Calculated properties

1. ordered MgCrPBr0.5Cl0.5 (Cmm2): RPBE density of states within about 0.4 eV of the Fermi level 0.370 states/eV per atom, spin polarisation near the Fermi level 99.73 %, largest spin moment on one atom 3.334 μB